We ran HSE06 fit to orders on BiFeO4 [I41md] (transition: Néel) and found that its mean-field Néel temperature by the fit to orders in HSE06 is 302 K, its Curie-Weiss temperature by the fit to orders in HSE06 is -433 K, its magnon bandwidth by the fit to orders in HSE06 is 32 meV and its magnon speed by the fit to orders in HSE06 is 9.7 km/s. When alpha-MnO2 (transition: Néel) is calculated with HSE06 fit to orders, the mean-field Néel temperature by the fit to orders in HSE06 is 111 K, the Curie-Weiss temperature by the fit to orders in HSE06 is -59 K, the magnon bandwidth by the fit to orders in HSE06 is 22 meV and the magnon speed by the fit to orders in HSE06 is 4.0 km/s. When MnO2 (phase not stated) is measured, the Curie-Weiss temperature is -480 K.